Computed values

Task: estimate the PBEsol result for polar orthorhombic (Pca21) Hf0.25Zr0.75O2 with Sr on 6.25% of the cation sites and compensating vacancies on 3.12% of the O sites (mechanically free, single Zr23Hf7Sr2O62 SQS, monodomain, long axis as 1, polarization as 3, sign of P taken from the fluorite reference) (remark: not checked against measurements).
Answer: elastic constant C44 78 GPa, elastic constant C55 70 GPa and elastic constant C66 97 GPa

Q: What does r²SCAN with half a core hole give for an O atom (neighbours Ga at 1.87 Å (which has 4 O), In at 2.18 Å (6 O), In at 2.28 Å (6 O), In at 2.31 Å (6 O)) in amorphous indium gallium zinc oxide with an atomic ratio of In:Ga:Zn = 3:2:1 (pristine structure from quench run 5, 1 eV line broadening, absolute energy scale set by the measured peak of ZnO) (remark: not checked against measurements; a learned potential made the glass)?
A: The X-ray absorption cross-section σ at O K-edge peak 1 of 2 is 1.26 Mb and the cross section at the 2nd of 2 maxima in the O K-edge NEXAFS is 1.00 Mb.

Task: estimate the r²SCAN+rVV10 result for planar-constrained hexagonal h-AlN with 16.7% of the cations replaced by Zn and 16.7% by Si (lattice-matched in plane to wurtzite (0001), biaxially strained by -1%, one SQS supercell (Al32Zn8Si8N48)).
Answer: volume per cation 19.41 Å^3, c/a ratio 1.554 and mean of the two in-plane normal stresses (positive in tension) -30.2 GPa

Task: estimate the r²SCAN+rVV10 result for one Pt adatom on monolayer WS2 stretched biaxially by 3%.
Answer: shortest interatomic distance to S at the equilibrium adsorption site (lowest in energy) 2.31 Å, vertical adatom height in the most favourable adsorption site, referenced to the clean surface's outermost atom 1.18 Å, Bader charge in the most favourable adsorption site 0.05 e and adatom spin moment magnitude (Hirshfeld) at the preferred adsorption site 0.00 Bohr magnetons

Q: What does HSE06 give for a substitutional iron atom (Fe_C) in C (carbon) (space group Fd-3m, cubic) (charge +1, spin 1/2, about D2d symmetry, nucleus: C with 4 C at 1.53 to 1.54 Å, 3.91 Å from the atom with the most spin, mean of 8 alike)?
A: The ¹³C hyperfine tensor eigenvalue with the smallest absolute value is -2.01 MHz, the ¹³C hyperfine principal value A_2 (intermediate in magnitude) is -2.08 MHz, the ¹³C hyperfine tensor eigenvalue with the largest absolute value is -3.05 MHz and the core-polarization contribution to the ¹³C isotropic hyperfine coupling constant is 0.63 MHz.

Task: estimate the PBEsol (partly with r²SCAN force constants) + T-matrix result for gold incorporated on the silicon sublattice (Au_Si) in zincblende GeSi (space group F-43m, cubic) (ordered cell, defect charge +1) (remark: not checked against measurements; rough, as its electronic state depends on the k-points; the real, disordered material conducts heat much less well; the force constants are rough).
Answer: first (lowest) phonon-scattering resonance frequency, from phase shifts, whether sharp or broad 1.0 THz

Q: What does ωB97M-V/SMD//B3LYP-D4 give for the aqueous cleavage of the Si-Si bond of SiH(OSiH3)(SiH3)-SiH3 (a cluster model of silicon's native oxide) by HF2⁻ with NH4⁺ (extra explicit H2O: 3, etchant: 1 mol/L, preassociated, mechanism: associative) (remark: this method missed its lab check)?
A: The G(reactant complex) − G(separated reactants) at 25 °C is 34.2 kJ/mol, the free energy of TS1 with respect to the isolated reactants at 25 °C (Si–F formation with 2 H transfers) is 47.5 kJ/mol, the ΔG(INT1, adduct) at 25 °C relative to separated reactants is 38.0 kJ/mol, the ΔG(TS2, Si–Si cleavage) vs. separated reactants at 25 °C is 79.9 kJ/mol, the Gibbs free energy of the second intermediate (bond cleaved, new group on the central atom) relative to the separated reactants at 25 °C is 67.1 kJ/mol and the free energy of TS3 with respect to the isolated reactants at 25 °C for Si–F bond formation with 3 hydrogen transfers is 76.3 kJ/mol.

Task: estimate the PBE0-D3(BJ)/SMD//B3LYP-D4 result for the process SiF3(CH2SiH3) + H2O2 → SiF3(OCH2SiH3) + H2O in the aqueous phase (purely implicit solvation in pure water, undissociated molecules at 1 M) (remark: checked against only a few measurements).
Answer: ΔG of reaction (25 °C) -282.9 kJ/mol

Q: What does HSE06 on r²SCAN geometries give for a Zn atom (neighbours O at 1.84, 1.90, 2.04 and 2.16 Å; nearest metal In at 3.00 Å; 3.02 Å from the defect) at interstitial H (charge +1; as a hydroxyl; nearest metals Zn at 2.5 Å, In at 2.7 Å, Zn at 3.0 Å, Zn at 3.1 Å and Ga at 3.4 Å) in amorphous InGaZnO4 of low density (5.24 g/cm³) (remark: such values missed their lab check; a learned potential made the glass; includes a lasting rearrangement of the glass)?
A: The zinc-67 quadrupolar coupling C_Q is 35.4 MHz and the electric field gradient asymmetry parameter is 0.61.

Task: estimate the HSE06 result for a pair made of titanium incorporated on the aluminum sublattice and hafnium incorporated on the aluminum sublattice (Ti_Al–Hf_Al) in w-aluminum nitride (charge -1, spin 3/2, about C1 symmetry, nucleus: Ti with 4 N at 2.07 to 2.18 Å, part of the defect and with the most spin) (remark: not checked against measurements; the ground state is unsure).
Answer: quadrupole coupling constant eQV_zz/h for titanium-47 -22.4 MHz and asymmetry parameter η 0.87

Task: estimate the DD-r²SCAN result for a pair made of a missing gallium atom and sulfur incorporated on the oxygen sublattice (V_Ga–S_O) in monoclinic gallium oxide (4 O around the Ga site (mean 1.84 Å) and 3 Ga around the O site (mean 1.87 Å), M = 0 μ_B for charge +1, 1 μ_B for charge 0) (remark: one charge is never the lowest (negative U); the same atoms are lower as another defect; it has rearranged away from the named sites).
Answer: offset ΔQ of the potential energy curve minima for charge states +1 and 0 4.11 amu^½ Å and largest atom displacement on changing charge state, +1/0 0.56 Å

Q: What does r²SCAN-D4/SMD//B3LYP-D4 with 12 explicit outer waters give for the dissociation step [Cd(C2H7O7P2)(H2O)4]⁺ = [Cd(C2H6O7P2)(H2O)4] + H⁺ (aqueous) (ligand, in any protonation state: 1-hydroxyethane-1,1-diphosphonate) (remark: the same calculation in ωB97M-V/SMD missed its lab check; the method's mean absolute error on like measurements is 2.6 log units)?
A: The acid dissociation constant (pKa) at 25 °C is -4.1.

Task: estimate the rev-vdW-DF2 result for CHOH adsorbed on Mo(321) precovered with 1.2 C6H6 per nm² (1.67 nm² cell) (remark: this method missed its lab check on clean surfaces).
Answer: formation energy relative to CH4(g), H2O(g) and H2(g) 0.96 eV

Q: What does PBEsol give for La/V co-doped tetragonal ZrO2 (P42/nmc) with 9.38% La and 9.38% V on the cation sites (zero external stress, random alloy modelled by one Zr26La3V3O64 SQS) (remark: the same calculation in r2SCAN+rVV10 missed its lab check; the polar phase is strongly distorted; the tetragonal cell is distorted, and is tetragonal only on average)?
A: The energy relative to the polar orthorhombic Pca2_1 phase is -42.5 meV per formula unit.

Task: estimate the HSE06 result for a pair made of a missing oxygen atom and lanthanum incorporated on the aluminum sublattice (V_O–La_Al) in corundum (alumina) (charge -1, spin 1/2, about C1 symmetry, nucleus: La with 9 O at 2.21 to 3.03 Å, part of the defect and with the most spin) (remark: hardly checked against measurements for such a metal; the orbital term is left out, and may be large; the isotropic part lacks core polarization).
Answer: ¹³⁹La isotropic hyperfine coupling constant -12.9 MHz and axial component T of the ¹³⁹La A-tensor (A∥ = a_iso + 2T) 27.2 MHz

Task: estimate the HSE06 ΔSCF on r²SCAN+rVV10 geometries result for an S atom (bonded to H and C, and to Ta of the surface) of intact adsorbed EtSH on a-Ta2O5 functionalized with OH at 4.7 groups/nm² (coverage 0.79 × 10¹⁴ cm⁻²) (remark: its lab check passed, but had no case like this; one small patch, and a learned potential made the glass; the surface is metastable, as it has a lower form).
Answer: E_B(S 2p3/2) (adsorbate-free surface E_vac = 0, calibrated to one experimental line) 168.58 eV

Q: What does r²SCAN+rVV10 give for the band of the Si-O stretch of OH bonded to Si (mixed with the motion of the slab's own bonds; one mode per cell) at the reacting site before the step O-MoCl4* + H2S → O-MoCl3(SH)* + HCl (earlier: MoCl5 binds at O-H and loses Cl as HCl) on SiO2(101) (α-cristobalite, 4.9 single silanols/nm²) (supercell cross-section 1.6 nm²) (remark: not checked against measurements)?
A: The IR band intensity per simulation cell (electric field along the surface normal) is 18 km/mol.

Q: What does HSE06 give for chromium incorporated on the titanium sublattice (Cr_Ti) in rutile titanium dioxide (space group P4_2/mnm, tetragonal) (charge 0, spin 1, about C2 symmetry, nucleus: O with 1 Cr at 1.76 Å and 2 Ti at 2.09 Å, 1.76 Å from the atom with the most spin)?
A: The ¹⁷O hyperfine coupling (A_xx + A_yy + A_zz)/3 is 9.20 MHz, the axial component of the ¹⁷O hyperfine tensor, (A∥ − A_iso)/2 is 10.2 MHz, the oxygen-17 quadrupole coupling constant (QCC) is 2.68 MHz, the asymmetry parameter η is 0.51, the spin density integrated over the atom's Voronoi cell is -0.102 electrons and the site-projected net spin of s character (PAW sphere) is -0.003 electrons.

Task: estimate the r²SCAN+rVV10 result for a free-standing (001) film of 6 cation layers cut from monoclinic (P21/c) Hf0.5Zr0.5O2 (Hf and Zr in alternate planes, with 3 H2O taken up on each face per 27 Å² cell) (remark: not checked against measurements; some molecules are loosely bound and turn easily; sensitive to the arrangement of H; the k-mesh can miss a band edge).
Answer: electron affinity χ referenced to the bulk CBM on the side with the higher vacuum level 2.80 eV and electron affinity measured from the bulk E_C to the lower of the two surface vacuum levels 1.65 eV

Q: What does RPBE give for grain boundary diffusion of Bi along the Σ5 (310)[001] symmetric tilt grain boundary in fcc Rh (remark: the same calculation in r2SCAN missed its lab check)?
A: The segregation energy referenced to the solute's lowest-energy site in bulk Rh (negative values favor segregation) is -1.13 eV.

Task: estimate the HSE06 on r²SCAN geometries result for a Ga atom (bonded to 5 O at 1.90 to 1.96 Å) (the higher in coupling of 2 such) in amorphous Ga-Zn-O with Ga:Zn = 5:1 (pristine, quenched model 4) (remark: such values missed their lab check; a learned potential made the glass).
Answer: gallium-71 quadrupolar coupling C_Q 19.9 MHz

Task: estimate the r²SCAN-D4/SMD//B3LYP-D4 with no outer waters result for the aqueous conversion of [Si(C3H2O4)2(OH)2]²⁻ (octahedral, singlet, ligand bound by 4 carboxyl O) to [Si(C3H2O4)2(OH)2]²⁻ (trigonal bipyramidal, singlet, ligand bound by 3 carboxyl O) (ligand, in any protonation state: malonate) (remark: not checked against measurements).
Answer: change in standard Gibbs free energy at 25 °C 4.6 kJ/mol

Task: estimate the LAK on r²SCAN geometries result for an H atom (neighbours Ga at 1.68 Å (which has 4 O), Ga at 1.72 Å (4 O); nearest O at 2.47 and 2.51 Å) at an O vacancy with one H 3.6 Å away (charge -1; as H on metal; the missing O was bonded to 1 In and 2 Ga; the metals nearest to the vacant site are In at 1.5 Å, Ga at 1.7 Å, In at 2.5 Å, Ga at 3.0 Å and Ga at 3.3 Å) in amorphous In-Ga-O with In:Ga = 1:2 (remark: such values missed their lab check, which had only other elements; a learned potential made the glass; metals trap two of the electrons, and in HSE06 such forms are almost never as stable as charge +1).
Answer: ²H C_Q 0.091 MHz and electric field gradient asymmetry parameter 0.19

Task: estimate the rev-vdW-DF2 result for AlH(CH3) on Al/Rh-terminated RhAl(110) in the presence of preadsorbed CH2CHCH2 (3.0 × 10¹⁴ cm⁻²) (cell cross-section 1.01 nm^2).
Answer: sum of net atomic Bader charges over the adsorbate 0.78 e, change in surface work function after adsorption -0.17 eV and highest harmonic wavenumber of the adsorbate 3001 1/cm

Task: estimate the r²SCAN+rVV10 result for the reaction C=C + NH3 → C(NH2)-CH of one molecule with one C=C bond in a-C:H with a hydrogen content of 36 at.% (simulation cell C96H54) (at one 1.32 Å bond picked as typical, with the attacked C bonded to 3 C, and the double bond's other C to 3 C at angles of 116° and 126° to the bond, before the molecule comes) (remark: the glass is a bond-switching model).
Answer: net atomic charge on the attacked C (Bader) 0.12 e and Bader partial charge on the other double-bond C -0.22 e

Q: What does r2SCAN give for NiAl (nickel monoaluminide) (space group Pm-3m, cubic) (compressive loading in the [100] direction, uniaxial stress state) (remark: past the first instability in r2SCAN)?
A: The dilatation ΔV/V_0 at an applied compressive strain of 10% is -2.6 %.

Q: What does ωB97M-V/SMD//B3LYP-D4 with no outer waters give for the aqueous conversion of [Sn(C2O4)(OH)3(H2O)]⁻ (distorted octahedral, singlet, ligand bound by 2 carboxyl O) to [Sn(C2O4)(OH)3]⁻ (trigonal bipyramidal, singlet, ligand bound by 2 carboxyl O) (balanced by liquid water; ligand, in any protonation state: oxalate) (remark: not checked against measurements)?
A: The change in standard Gibbs free energy at 25 °C is 14.3 kJ/mol.

Task: estimate the r2SCAN result for an O atom (bonded to 3 Ga; 3.38 Å from the defect) at an O vacancy with two H 3.4 and 5.8 Å away (charge +2; as one H on metal and a hydroxyl; the missing O was bonded to 2 Ga and 1 Zn; the metals nearest to the vacant site are Ga at 1.7 Å, Ga at 2.0 Å, Zn at 2.2 Å, Ga at 3.3 Å and Zn at 3.4 Å) in amorphous Ga-Zn-O with Ga:Zn = 2:1 (remark: not checked against measurements; a learned potential made the glass; includes a lasting rearrangement of the glass; without the cell's charged background, about 0.2 eV higher per unit of positive charge; with the core hole its sign may differ).
Answer: initial-state chemical shift of the O 1s binding energy from its mean in the defect-free film 0.31 eV and initial-state O 1s core-level binding energy shift relative to the same atom in the defect-free structure -0.06 eV

Task: estimate the PBEsol ΔSCF on HSE06+D3(BJ) geometries result for an added S atom (bonded to 3 Al at 2.23 to 2.38 Å; 1.0 Å into the amorphous Al2O3 from the interface) at S on O's site (charge 0; 1.0 Å into the amorphous Al2O3 from the interface) in a stack of a-Al2O3/ML-MoS2 (remark: atoms' shifts narrowly missed their lab check; one small model of the interface; includes this model's interface dipole).
Answer: S 2p core-level shift vs. the average line in pristine monolayer MoS2 -1.70 eV, initial-state part of the S 2p shift (relative to the mean line inside the monolayer MoS2 without the defect) -2.55 eV and final-state (screening) part of the S 2p shift (relative to the mean line inside the monolayer MoS2 without the defect) 0.85 eV

Q: What does r2SCAN give for a Zn atom (bonded to 4 O; 2.52 Å from the defect) at interstitial H (charge -1; as a hydroxyl; nearest metals Ga at 2.4 Å, Zn at 2.5 Å, Zn at 2.5 Å, Zn at 2.7 Å and Zn at 2.7 Å) in amorphous Ga-Zn-O with Ga:Zn = 1:2 (remark: such values missed their lab check; a learned potential made the glass; metals trap two of the electrons, and in HSE06 such forms are almost never as stable as charge +1; includes a lasting rearrangement of the glass; the sign means little, as η is near 1)?
A: The zinc-67 quadrupolar coupling C_Q is -23.7 MHz and the electric field gradient asymmetry parameter is 0.97.

Q: What does HSE06 ΔSCF on r²SCAN+rVV10 geometries give for a C atom (in C6H18N3Ti; bonded to 3 H and N; one of 6 alike) of reacted Ti(NMe2)4 (split into C6H18N3Ti (on N and Si) and C2H6N (on Si)) on clean β-Si3N4(0001) slab (coverage 0.67 × 10¹⁴ cm⁻²) (remark: its lab check passed, but had no case like this; the surface is metastable, as it has a lower form; other products may be lower)?
A: The E_B(C 1s) (adsorbate-free surface E_vac = 0, calibrated to one experimental line) is 291.13 eV.

Task: estimate the r2SCAN result for an O atom (bonded to 2 In, 1 Ga and 1 Zn; 3.93 Å from the defect) at interstitial H (charge -1; as a hydroxyl; nearest metals Ga at 2.3 Å, In at 2.7 Å, Zn at 2.7 Å, In at 2.9 Å and In at 3.0 Å) in amorphous In-Ga-Zn oxide (In:Ga:Zn = 2:1:3) (remark: such values missed their lab check; a learned potential made the glass; the structure isn't a minimum in HSE06; it may ionize in a larger cell; metals trap two of the electrons, and in HSE06 such forms are almost never as stable as charge +1).
Answer: C_Q (e²qQ/h) of ¹⁷O -2.06 MHz and electric field gradient asymmetry parameter 0.89